Crystal & Space group & Case & Functional & Remark & Result \\
\hline
Nb4AlB & P4/mcc & (101) surface, 3.9 Å film & DFT-r2SCAN & - & mean distance to the nearest neighbour 2.347 Å; distance between the film's outermost nuclei 2.577 Å; shortest distance between two atoms 1.838 Å \\
MnGe(10$\bar{1}$1) surface & P6/mmm, hexagonal & 10.8 Å thick & DFT-r2SCAN & - & mean distance to the nearest neighbour 2.497 Å; distance between the film's outermost nuclei 10.77 Å; shortest distance between two atoms 2.469 Å \\
SrAl$_{2}$Te$_{4}$(101) surface & P4/nbm, tetragonal & 7.7 Å thick & DFT-HSE06 & - & mean distance to the nearest neighbour 2.656 Å; distance between the film's outermost nuclei 7.061 Å; shortest distance between two atoms 2.450 Å \\
SrCa$_{2}$Zn$_{2}$Si$_{2}$(11$\bar{2}$0) surface & R$\bar{3}$m, rhombohedral & 8.3 Å thick & DFT-r2SCAN & - & mean distance to the nearest neighbour 2.657 Å; distance between the film's outermost nuclei 6.485 Å; shortest distance between two atoms 2.323 Å \\
TlCdBr$_{3}$(010) surface & Pnma, orthorhombic & 6.1 Å thick & DFT-PBEsol & - & mean distance to the nearest neighbour 2.696 Å; distance between the film's outermost nuclei 6.734 Å; shortest distance between two atoms 2.513 Å \\
HgSb$_{2}$(110) surface & I4$_{1}$/amd, tetragonal & 10.3 Å thick & DFT-r2SCAN & - & mean distance to the nearest neighbour 2.894 Å; distance between the film's outermost nuclei 8.406 Å; shortest distance between two atoms 2.857 Å \\
Ba$_{2}$Ag & - & slab model of the (100) surface, ~12 Å thick, outermost Ag replaced by Zn & DFT-PBEsol & - & mean distance to the nearest neighbour 3.382 Å; height between the outermost atoms 10.14 Å; distance from a replaced site to the nearest atom of the rest of the film 3.344 Å \\
RuPt$_{4}$Pd(110) surface & P4/mmm, tetragonal & 5.8 Å thick & DFT-r2SCAN & - & mean distance to the nearest neighbour 2.685 Å; distance between the film's outermost nuclei 4.033 Å; shortest distance between two atoms 2.609 Å \\
Ca$_{2}$AgCu$_{2}$(010) surface & C2/c, monoclinic & 11.1 Å thick & DFT-r2SCAN & - & mean distance to the nearest neighbour 2.667 Å; distance between the film's outermost nuclei 9.625 Å; shortest distance between two atoms 2.392 Å \\
Rb$_{4}$IrO$_{4}$(100) surface & I4/m, tetragonal & 16.3 Å thick & DFT-HSE06 & not the ground state & mean distance to the nearest neighbour 2.274 Å; distance between the film's outermost nuclei 16.31 Å; shortest distance between two atoms 1.893 Å \\
Ba$_{2}$Rh(101) surface & P4$_{2}$/mnm, tetragonal & 7.7 Å thick & DFT-r2SCAN & - & mean distance to the nearest neighbour 2.747 Å; distance between the film's outermost nuclei 5.786 Å; shortest distance between two atoms 2.696 Å \\
FeCo$_{3}$Pd$_{2}$(11$\bar{2}$0) surface & P3m1, trigonal & 3.9 Å thick & DFT-PBEsol & - & mean distance to the nearest neighbour 2.390 Å; distance between the film's outermost nuclei 2.793 Å; shortest distance between two atoms 2.221 Å \\
YTiGe & I4/mmm & (100) surface, 8.0 Å film & DFT-r2SCAN & - & mean distance to the nearest neighbour 2.790 Å; distance between the film's outermost nuclei 6.185 Å; shortest distance between two atoms 2.701 Å \\
ZnIn$_{2}$SnSb$_{4}$(100) surface & I$\bar{4}$2m, tetragonal & 6.4 Å thick & DFT-r2SCAN & - & mean distance to the nearest neighbour 2.778 Å; distance between the film's outermost nuclei 6.763 Å; shortest distance between two atoms 2.720 Å \\
Ag$_{3}$CuAl$_{3}$(110) surface & I4mm, tetragonal & 8.4 Å thick & DFT-r2SCAN & - & mean distance to the nearest neighbour 2.669 Å; distance between the film's outermost nuclei 6.535 Å; shortest distance between two atoms 2.431 Å \\
Rb2NbO3F & - & (100) film, about 10 Å thick, with K for the outermost Rb & DFT-PBEsol & - & mean distance to the nearest neighbour 2.182 Å; height between the outermost atoms 8.363 Å; distance from a replaced site to the nearest atom of the rest of the film 2.635 Å \\
Zr$_{3}$NbN$_{4}$(11$\bar{2}$0) surface & R$\bar{3}$m, rhombohedral & 4.8 Å thick & DFT-r2SCAN & - & mean distance to the nearest neighbour 2.183 Å; distance between the film's outermost nuclei 3.084 Å; shortest distance between two atoms 2.147 Å \\
BaHfAs$_{2}$(11$\bar{2}$0) surface & P6$_{3}$/mmc, hexagonal & 8.0 Å thick & DFT-r2SCAN & - & mean distance to the nearest neighbour 2.759 Å; distance between the film's outermost nuclei 6.750 Å; shortest distance between two atoms 2.560 Å \\
VMn$_{2}$As(110) surface & Fm$\bar{3}$m, cubic & 12.0 Å thick & DFT-PBEsol & doubtful & mean distance to the nearest neighbour 2.407 Å; distance between the film's outermost nuclei 10.39 Å; shortest distance between two atoms 2.361 Å \\
HfWO$_{4}$ & - & slab model of the (100) surface, ~10 Å thick ({110} of the parent tetragonal lattice), outermost O replaced by S & DFT-PBEsol & - & mean distance to the nearest neighbour 2.045 Å; height between the outermost atoms 10.76 Å; distance from a replaced site to the nearest atom of the rest of the film 2.394 Å \\
Ti4GeC2Bi & P-6m2 & (11-20) surface, 6.3 Å film & DFT-r2SCAN & - & mean distance to the nearest neighbour 2.221 Å; distance between the film's outermost nuclei 5.988 Å; shortest distance between two atoms 2.000 Å \\
MnNi$_{3}$(100) surface & I4/mmm, tetragonal & 3.5 Å thick & DFT-PBEsol & - & mean distance to the nearest neighbour 2.384 Å; distance between the film's outermost nuclei 2.466 Å; shortest distance between two atoms 2.347 Å \\
PtPd8Sn2 & - & (001) film, about 12 Å thick (on the ordered crystal's own axes), with Au for the outermost Pd & DFT-PBEsol & - & mean distance to the nearest neighbour 2.699 Å; height between the outermost atoms 10.30 Å; distance from a replaced site to the nearest atom of the rest of the film 2.710 Å \\
Nb$_{4}$N$_{5}$(100) surface & I4/m, tetragonal & 13.7 Å thick & DFT-r2SCAN & - & mean distance to the nearest neighbour 2.059 Å; distance between the film's outermost nuclei 13.21 Å; shortest distance between two atoms 1.915 Å \\
CoPt$_{2}$Ni$_{2}$Si$_{4}$(11$\bar{2}$0) surface & P3m1, trigonal & 7.8 Å thick & DFT-r2SCAN & - & mean distance to the nearest neighbour 2.277 Å; distance between the film's outermost nuclei 6.326 Å; shortest distance between two atoms 2.202 Å \\
TlCdF$_{2}$Br & P4mm, tetragonal & freestanding sheet, 3-layer-thick film & r²SCAN+rVV10 & - & mean distance to the nearest neighbour 2.379 Å; height between the outermost atoms 19.80 Å; mean spacing of the layers 7.314 Å \\
Y$_{2}$Au$_{2}$Pb(100) surface & P4$_{2}$/mnm, tetragonal & 15.9 Å thick & DFT-r2SCAN & - & mean distance to the nearest neighbour 2.951 Å; distance between the film's outermost nuclei 14.32 Å; shortest distance between two atoms 2.856 Å \\
In$_{2}$GaPSb$_{2}$(100) surface & I$\bar{4}$m2, tetragonal & 4.4 Å thick & DFT-r2SCAN & - & mean distance to the nearest neighbour 2.565 Å; distance between the film's outermost nuclei 4.026 Å; shortest distance between two atoms 2.478 Å \\
SrScPd$_{2}$Al(100) surface & I$\bar{4}$m2, tetragonal & 6.4 Å thick & DFT-r2SCAN & - & mean distance to the nearest neighbour 2.689 Å; distance between the film's outermost nuclei 4.386 Å; shortest distance between two atoms 2.510 Å \\
InBi(100) surface & P4/nmm, tetragonal & 4.9 Å thick & DFT-PBEsol & - & mean distance to the nearest neighbour 3.167 Å; distance between the film's outermost nuclei 2.645 Å; shortest distance between two atoms 3.167 Å \\
Hf$_{2}$Nb$_{2}$C$_{3}$(001) surface & C2/m, monoclinic & 10.7 Å thick & DFT-r2SCAN & - & mean distance to the nearest neighbour 2.155 Å; distance between the film's outermost nuclei 8.942 Å; shortest distance between two atoms 2.033 Å \\
HgIrCl$_{6}$ & C2, monoclinic & freestanding sheet, 1-layer-thick film & r²SCAN+D3(BJ) & - & mean distance to the nearest neighbour 2.370 Å; height between the outermost atoms 2.692 Å; lattice constant a 6.486 Å \\